Calculated properties

amorphous InGaZnO4 cooled from the melt at 3 K/ps, In atom (bonded to 6 O; to 5 O without the defect; 3.60 Å from the defect) at interstitial H (charge -1; as a hydroxyl; nearest metals Zn at 2.5 Å, Zn at 2.6 Å, Ga at 2.7 Å, Zn at 2.8 Å and Ga at 3.2 Å)
functional: LAK on r²SCAN geometries
remark: such values missed their lab check, which had only other elements; a learned potential made the glass; metals trap two of the electrons, and in HSE06 such forms are almost never as stable as charge +1; includes a lasting rearrangement of the glass
¹¹⁵In C_Q: -147 MHz

amorphous indium-zinc oxide (5:1 In:Zn), In atom (bonded to 6 O at 2.14 to 2.31 Å), pristine structure from quench run 2
functional: HSE06 on r²SCAN geometries
remark: such values missed their lab check, which had only other elements; a learned potential made the glass; the sign means little, as η is near 1
¹¹⁵In C_Q: -189 MHz

amorphous In-Ga-Zn oxide (In:Ga:Zn = 10:1:1), In atom (bonded to 6 O; 3.97 Å from the defect) at interstitial H (charge -1; as H on metal; nearest metals In at 1.8 Å, In at 2.1 Å, In at 2.9 Å, In at 2.9 Å and In at 3.2 Å)
functional: HSE06 on r²SCAN geometries
remark: such values missed their lab check, which had only other elements; a learned potential made the glass; usually not the lowest form at this charge
¹¹⁵In C_Q: -221 MHz

amorphous In-Ga-Zn-O (In:Ga:Zn = 4:1:1), In atom (bonded to 5 O and 1 H; to 6 O without the defect; 1.89 Å from the defect) at an O vacancy holding one H (charge -1; as H on metal; the missing O was bonded to 3 In and 1 Ga; nearest metals In at 1.6 Å, In at 1.7 Å, In at 2.5 Å, In at 3.3 Å and In at 3.4 Å)
functional: HSE06 on r²SCAN geometries
remark: such values missed their lab check, which had only other elements; a learned potential made the glass; it may ionize in a larger cell; metals trap two of the electrons, and in HSE06 such forms are almost never as stable as charge +1
¹¹⁵In C_Q: 126 MHz

amorphous In2O3, In atom (bonded to 6 O; 3.66 Å from the defect) at interstitial H (charge +1; as a hydroxyl; nearest metals In at 2.5 Å, In at 2.6 Å, In at 2.7 Å, In at 2.8 Å and In at 3.0 Å)
functional: LAK on r²SCAN geometries
remark: such values missed their lab check, which had only other elements; a learned potential made the glass; the sign means little, as η is near 1
¹¹⁵In C_Q: -158 MHz

amorphous In-Ga-Zn-O (In:Ga:Zn = 2:1:1), In atom (bonded to 5 O; 3.60 Å from the defect) at an O vacancy (charge 0; the missing O was bonded to 1 In, 1 Ga and 1 Zn; nearest metals Ga at 1.4 Å, In at 1.8 Å, Zn at 2.0 Å, In at 3.6 Å and In at 3.8 Å)
functional: HSE06 on r²SCAN geometries
remark: such values missed their lab check, which had only other elements; a learned potential made the glass
¹¹⁵In C_Q: 299 MHz

amorphous In-Ga-Zn-O (In:Ga:Zn = 4:2:3), In atom (bonded to 5 O; 3.96 Å from the defect) at an O vacancy (charge +2; the missing O was bonded to 1 In, 1 Ga and 1 Zn; nearest metals Zn at 2.1 Å, Ga at 2.4 Å, In at 2.5 Å, In at 3.0 Å and Zn at 3.0 Å)
functional: HSE06 on r²SCAN geometries
remark: such values missed their lab check, which had only other elements; a learned potential made the glass
¹¹⁵In C_Q: -241 MHz

amorphous In-Ga-Zn oxide (In:Ga:Zn = 3:2:1), In atom (bonded to 5 O; 3.05 Å from the defect) at an O vacancy (charge 0; the missing O was bonded to 2 In and 1 Ga; nearest metals In at 1.7 Å, In at 1.8 Å, Ga at 2.4 Å, In at 3.0 Å and Ga at 3.4 Å)
functional: LAK on r²SCAN geometries
remark: such values missed their lab check, which had only other elements; a learned potential made the glass
¹¹⁵In C_Q: 231 MHz

amorphous In-Ga-Zn-O (In:Ga:Zn = 2:2:1), In atom (bonded to 5 O; 3.03 Å from the defect) at interstitial H (charge -1; as H on metal; nearest metals Zn at 1.6 Å, In at 1.9 Å, In at 3.0 Å, Zn at 3.3 Å and Zn at 3.3 Å)
functional: DFT (r2SCAN)
remark: such values missed their lab check, which had only other elements; a learned potential made the glass; usually not the lowest form at this charge; includes a lasting rearrangement of the glass
¹¹⁵In C_Q: 322 MHz
quadrupole asymmetry parameter η: 0.34

amorphous indium-gallium oxide (1:1 In:Ga), In atom (with a share of the trapped electrons; neighbours O at 2.11, 2.17, 2.17, 2.37 and 2.41 Å; nearest metal In at 2.70 Å; 3.04 Å from the defect) at interstitial H (charge -1; as a hydroxyl; nearest metals In at 2.6 Å, In at 2.7 Å, Ga at 2.8 Å, In at 2.8 Å and In at 3.0 Å)
functional: HSE06 on r²SCAN geometries
remark: such values missed their lab check, which had only other elements; a learned potential made the glass; the structure isn't a minimum in HSE06; metals trap two of the electrons, and in HSE06 such forms are almost never as stable as charge +1; includes a lasting rearrangement of the glass; the sign means little, as η is near 1
¹¹⁵In C_Q: 167 MHz
quadrupole asymmetry parameter η: 0.99

amorphous In-Ga-Zn-O (In:Ga:Zn = 3:1:1), In atom (bonded to 6 O at 2.06 to 2.28 Å), pristine structure from quench run 4
functional: DFT (r2SCAN)
remark: such values missed their lab check, which had only other elements; a learned potential made the glass
¹¹⁵In C_Q: 220 MHz
quadrupole asymmetry parameter η: 0.89

amorphous In-Ga-Zn oxide (In:Ga:Zn = 1:3:6), In atom (bonded to 6 O; 3.49 Å from the defect) at interstitial H (charge +1; as a hydroxyl; nearest metals Ga at 2.4 Å, Zn at 2.4 Å, Ga at 2.6 Å, In at 2.9 Å and Ga at 3.1 Å)
functional: HSE06 on r²SCAN geometries
remark: such values missed their lab check, which had only other elements; a learned potential made the glass
¹¹⁵In C_Q: 257 MHz

amorphous indium-gallium oxide (3:1 In:Ga), In atom (bonded to 6 O; 3.95 Å from the defect) at an O vacancy holding one H (charge -1; as H on metal; the missing O was bonded to 1 In and 2 Ga; nearest metals Ga at 1.8 Å, In at 2.0 Å, Ga at 2.7 Å, Ga at 3.0 Å and Ga at 3.5 Å)
functional: HSE06 on r²SCAN geometries
remark: such values missed their lab check, which had only other elements; a learned potential made the glass; it may ionize in a larger cell; metals trap two of the electrons, and in HSE06 such forms are almost never as stable as charge +1
¹¹⁵In C_Q: -203 MHz

amorphous In-Ga-Zn oxide (In:Ga:Zn = 3:1:2), In atom (bonded to 6 O; 2.68 Å from the defect) at interstitial H (charge +1; as a hydroxyl; nearest metals Zn at 2.3 Å, Zn at 2.5 Å, Zn at 2.5 Å, In at 2.6 Å and In at 2.7 Å)
functional: HSE06 on r²SCAN geometries
remark: such values missed their lab check, which had only other elements; a learned potential made the glass
¹¹⁵In C_Q: -112 MHz

amorphous indium-zinc oxide (1:2 In:Zn), In atom (bonded to 5 O at 2.09 to 2.18 Å), pristine structure from quench run 1
functional: DFT (r2SCAN)
remark: such values missed their lab check, which had only other elements; a learned potential made the glass
¹¹⁵In C_Q: 200 MHz
quadrupole asymmetry parameter η: 0.02